Computed values

Q: What does r2SCAN meta-GGA give for ZrB2 [P6/mmm] (AlB2-type structure, in shear on (10-10) along [-12-10], other stresses relaxed) (remark: not checked against measurements)?
A: The engineering shear strain γ_m corresponding to the stress maximum is 17.5 %.

Task: estimate the DFT (PBEsol) result for tetragonal WSi2 [I4/mmm] (C11b phase, pure shear stress on the (001) plane in the [110] direction) (remark: not checked against measurements).
Answer: engineering shear strain γ_m corresponding to the stress maximum 28 %

Task: estimate the DFT (PBEsol) result for hexagonal Si3N4 [P63/m] (structure type β-Si3N4, shear loading on (0001) parallel to [-12-10], other σ_ij = 0) (remark: not checked against measurements; the crystal gives way abruptly).
Answer: engineering shear strain γ_m corresponding to the stress maximum 26.7 %

Task: estimate the DFT (PBEsol) result for hexagonal AlN [P63mc] (wurtzite-type, sheared along [-12-10] on (10-11) with the remaining stresses relaxed to zero) (remark: not checked against measurements).
Answer: engineering shear strain γ_m corresponding to the stress maximum 23.6 %

Q: What does RPBE give for rhombohedral LiNbO3 [R3c] (LiNbO3-type, (0001)[2-1-10] shear, other stress components relaxed) (remark: not checked against measurements)?
A: The engineering shear strain γ_m corresponding to the stress maximum is 10.5 %.

Q: What does r2SCAN meta-GGA give for Rh [Fm-3m] (in shear on (110) along [001], other stresses relaxed) (remark: not checked against measurements; run without spin, though a magnetic state lies lower at the highest stress; in r2SCAN an instability sets in before the peak)?
A: The engineering shear strain γ_m corresponding to the stress maximum is 28 %.

Task: estimate the DFT (PBEsol) result for TiSi2 [Fddd] (C54 structure, axes b < a < c, in shear on (001) along [100], other stresses relaxed) (remark: not checked against measurements).
Answer: engineering shear strain γ_m corresponding to the stress maximum 24.5 %

Task: estimate the r2SCAN meta-GGA result for cubic RuAl [Pm-3m] (shear plane (001), shear direction [100], remaining stresses zero) (remark: not checked against measurements; in r2SCAN an instability sets in before the peak).
Answer: engineering shear strain γ_m corresponding to the stress maximum 28 %

Task: estimate the RPBE result for cubic GaAs [F-43m] (shear plane (001), shear direction [100], remaining stresses zero) (remark: not checked against measurements).
Answer: engineering shear strain γ_m corresponding to the stress maximum 28 %

Task: estimate the RPBE result for NiAl [Pm-3m] (in shear on (123) along [-1-11], other stresses relaxed) (remark: not checked against measurements).
Answer: engineering shear strain γ_m corresponding to the stress maximum 38.5 %

Q: What does RPBE give for cubic TaN [Fm-3m] (shear plane (111), shear direction [11-2], remaining stresses zero) (remark: not checked against measurements; in r2SCAN the structure is unstable, or nearly so, even before it's strained; earlier instabilities weren't tested)?
A: The engineering shear strain γ_m corresponding to the stress maximum is 9.6 %.

Q: What does r2SCAN meta-GGA give for cubic Nb [Im-3m] (shear plane (123), shear direction [11-1], remaining stresses zero) (remark: not checked against measurements; the structure may change to another form before the highest stress)?
A: The engineering shear strain γ_m corresponding to the stress maximum is 24.5 %.